{"formula": "ScPd2Si2", "sg": "P4/nmm", "xc": "DFT-r2SCAN", "plasma energy ħω_p [eV]": 4.76, "rms electron group velocity at EF [×10⁵ m/s]": 5.29, "ρ0λ product [×10⁻¹⁶ Ω m²]": 12.3, "min. plasma freq. [eV]": 4.52, "largest principal value of ωp [eV]": 4.87, "figure of merit ρλ along the optimal transport axis [×10⁻¹⁶ Ω m²]": 11.2}
{"formula": "Pt3PdNi4", "sg": "P4/mmm, no. 123", "xc": "DFT-r2SCAN", "L* value": 85, "a* (CIELAB colour)": 2, "CIELAB b*": 6, "CIELAB chroma": 6}
{"formula": "AlAuZr", "sg": "P-62m, no. 189", "xc": "DFT-r2SCAN", "volume per atom [Å^3/atom]": 19}
{"formula": "Ag5CsF8", "sg": "C2/m, no. 12", "xc": "DFT-r2SCAN", "spontaneous magnetization [T]": 0.10, "spin polarisation at the Fermi level [%]": -100}